DFT results

| Crystal | Space group | Method | Theoretical direct gap E_g^dir [eV] | measured |
|---|---|---|---|---|
| Cu2Ga2SSe3 | C2, no. 5 | DFT-HSE06 | 1.60 | CuGaS0.5Se1.5 (alloy, I-42d): optical gap = 1.67 eV (absorption) |